We ran AMSET without the carriers' screening of phonons (r²SCAN's bands fitted to HSE06's, with spin-orbit coupling) on Ag2HgSnTeS3 [P1] (temperature: 600, bands: hse06, carriers: holes, doping: 19) and found that its μ_p at 600 K from AMSET is 6 cm²/(V s), its μ_h (AMSET, 600 K, second-best axis) is 6 cm²/(V s), its polar optical phonon (POP) fraction of intrinsic hole scattering at 600 K is 91 %, its Fröhlich scattering rate for holes in the pristine material at 600 K is 222.9 per ps, its hole drift mobility μ computed using AMSET at a carrier density of 10¹⁹ cm⁻³ and 600 K is 6 cm²/(V s) and its p-type conductivity at p = 10¹⁹ cm⁻³ and 600 K (AMSET) is 9 S/cm.
We ran r2SCAN on ordered AuTe0.5S0.5 [Cm] and found that its ΔE_f is -0.10 eV per atom.
We ran r2SCAN on LaSc2S4 [Cmcm] and found that its total magnetic moment per atom is 0.00 Bohr magnetons per atom.
We ran r²SCAN+rVV10 on In3Se2(01-15) surface [R-3m] (remark: perhaps lowered by a distortion) and found that its surface energy is 0.26 J/m^2.